First-principles data

Compound & System & Functional & Remark & Cu 2p3/2 core-level binding energy (CLBE, Fermi-level reference, aligned to one measured peak) [eV] & Cu 2p3/2 chemical shift referenced to the substrate's own Cu 2p3/2 line [eV] \\
\hline
bare Cu(100) surface & surface Cu atom (bonded to 8 Cu, and to C and Al of the adsorbate; 0.2 Å above the adsorbate-free surface's top heavy atom) beside the adsorbed product of the step AlMe3 → AlMe2* + Me*, 0.99 nm⁻² coverage & PBEsol ΔSCF on r2SCAN+rVV10 geometries & its lab check passed, but had no case like this; the product may have lower forms & 932.70 & -0.11 \\